First-principles data

crystal; space group; functional; remark; result
Pt1 Y1 Zn1; #62; DFT (r2SCAN); -; "bare intraband plasma frequency ħω_p 4.06 eV; minimum unscreened ħω_p over polarizations 2.72 eV; lowest-energy plasmon 13.05 eV; Q_LSP (−ε′/ε″) at 633 nm 0.23; percentage of solar radiation absorbed by an opaque slab 40 %; daylight transmission at 10 nm thickness 32 %"
MnPt5Zn6; Cmmm; DFT (r2SCAN); -; average volume per atom 14 Å³/atom
YCo5Ga7; Imm2; DFT (r2SCAN); -; "intraband plasma frequency 3.36 eV; square root of the mean-square Fermi velocity 3.76 ×10⁵ m/s; product of resistivity and mean free path 19.4 ×10⁻¹⁶ Ω m²; minimum plasma energy ħω_p 2.89 eV; maximum plasma frequency 3.86 eV; electrical resistivity times electron mean free path (ρ·λ) for transport along the best axis 15.3 ×10⁻¹⁶ Ω m²"
Cu1 Ir1 O6 Sr1; #5; DFT (r2SCAN); -; "shear modulus G 33.6 GPa; Young's modulus 89.3 GPa; ν 0.33; crystal density 5.99 g/cm^3; bulk modulus (K) 83.1 GPa; A^U 1.0"
Al6 Cu5; #71; DFT (r2SCAN); -; average volume per atom 14 Å³/atom
CH7F5N4Zr; #62; r2SCAN+rVV10; -; hole effective mass along the a axis 16 mₑ
Au1 Ba2 Ca1 Sr1; #123; DFT (r2SCAN); -; formation enthalpy -0.3 eV/atom
Na3 Pm1 Tb2 Te6; #12; r2SCAN+rVV10; 4f levels left out; "energy above the convex hull 1 meV/atom; crystal density 5.68 g/cm^3; formation energy with SOC -1.562 eV/atom"